Calculated properties

[r²SCAN+rVV10] amorphous Ta2O5 surface at a coverage of 4.7 OH per nm², N atom (in C4H12HfN2; bonded to 2 C and Hf; one of 2 alike) of the adsorbed product of the step O-H* + O-Hf(NMe2)3* → (O)2Hf(NMe2)2* + HNMe2 (earlier: Hf(NMe2)4 binds at O-H and loses NMe2 as HNMe2), surface coverage 0.79 nm⁻² (remark: one small patch, and a learned potential made the glass; the surface is metastable, as it has a lower form; the product may have lower forms): interatomic distance between bonded N and C atoms = 1.45 Å, interatomic distance between bonded N and Hf atoms = 2.02 Å, z coordinate relative to the highest non-hydrogen atom of the slab without adsorbate = 1.5 Å
[r²SCAN+rVV10] Si(100)-(2×1) with one OH and one H coadsorbed on each dimer in a non-alternating arrangement along the row, N atom (in C12H31MoN4; bonded to 2 C and Mo; accepting an H bond from O) of reacted Mo(NtBu)2(NMe2)2 (turned into C12H31MoN4 (with H from the slab, on O)), surface coverage 0.42 nm⁻² (remark: the surface is metastable, as it has a lower form; other products may be lower): interatomic distance between bonded N and C atoms = 1.46 Å, interatomic distance between bonded N and Mo atoms = 2.08 Å, d(H···A) of the H-bond accepted from O = 1.61 Å, z coordinate relative to the highest non-hydrogen atom of the slab without adsorbate = 1.9 Å
[r²SCAN+rVV10] bare TiN(100) surface, N atom (in C4H10N; bonded to 2 C, and to Ti of the surface) of the adsorbed product of the step Ta(NtBu)(NEt2)3 → Ta(NtBu)(NEt2)2* + NEt2*, surface coverage 0.86 nm⁻² (remark: the product may have lower forms): interatomic distance between bonded N and C atoms = 1.45 Å, distance from adsorbate N to the bonded surface Ti atom = 2.00 Å, z coordinate relative to the highest non-hydrogen atom of the slab without adsorbate = 2.2 Å
[r²SCAN+rVV10] hydroxylated anatase TiO2(001), with 4.7 terminal OH per nm², N atom (bonded to 3 C, and to Ti of the surface) of intact adsorbed NEt3, coverage 0.78 per nm² (remark: the real surface's full reconstruction is left out; at best metastable, as a reacted form is lower): interatomic distance between bonded N and C atoms = 1.49 Å, distance from adsorbate N to the bonded surface Ti atom = 2.52 Å, z coordinate relative to the highest non-hydrogen atom of the slab without adsorbate = 1.0 Å
[r²SCAN+rVV10] hydroxyl-terminated wurtzite ZnO(0001) with bridging OH at a surface density of 5.6 nm⁻², N atom (in C5H15N2Sn; bonded to 2 C and Sn) of the adsorbed product of the step O-H* + SnMe(NMe2)3 → O-SnMe(NMe2)2* + HNMe2, surface coverage 0.92 nm⁻² (remark: the slab has an unscreened polarization field; the product may have lower forms): interatomic distance between bonded N and C atoms = 1.45 Å, interatomic distance between bonded N and Sn atoms = 2.10 Å, z coordinate relative to the highest non-hydrogen atom of the slab without adsorbate = 3.4 Å
[r²SCAN+rVV10] (0001)-oriented hexagonal La2O3 with a hydroxylated surface carrying 10.0 OH sites per nm², N atom (in C8H20N2OTa; bonded to C and Ta; accepting an H bond from O) of the adsorbed product of the step O-Ta(NtBu)(NEt2)2* + H2O → O-Ta(NtBu)(NEt2)(OH)* + HNEt2 (earlier: Ta(NtBu)(NEt2)3 binds at O-H and loses NEt2 as HNEt2), surface coverage 0.83 nm⁻² (remark: one of several forms of this termination; the surface is metastable, as it has a lower form; the product may have lower forms): interatomic distance between bonded N and C atoms = 1.44 Å, interatomic distance between bonded N and Ta atoms = 1.82 Å, d(H···A) of the H-bond accepted from O = 2.03 Å, z coordinate relative to the highest non-hydrogen atom of the slab without adsorbate = 2.3 Å
[r²SCAN+rVV10] hydroxylated α-Al2O3(0001) termination with 15.3 μ-OH/nm², N atom (in a molecule with no bond to the surface; bonded to 2 C and Si; accepting an H bond from O) of intact adsorbed SiMe3(NEt2), surface coverage 0.73 nm⁻²: interatomic distance between bonded N and C atoms = 1.47 Å, interatomic distance between bonded N and Si atoms = 1.76 Å, d(H···A) of the H-bond accepted from O = 2.12 Å, z coordinate relative to the highest non-hydrogen atom of the slab without adsorbate = 3.0 Å
[r²SCAN+rVV10] pristine Ti(0001), N atom (in C4H10NSi; bonded to 2 C and Si) of reacted SiMe2(NMe2)2 (split into C4H10NSi (on Ti), 2 × H (on Ti) and C2H6N (on Ti)), surface coverage 0.84 nm⁻² (remark: other products may be lower): interatomic distance between bonded N and C atoms = 1.45 Å, interatomic distance between bonded N and Si atoms = 1.73 Å, z coordinate relative to the highest non-hydrogen atom of the slab without adsorbate = 3.7 Å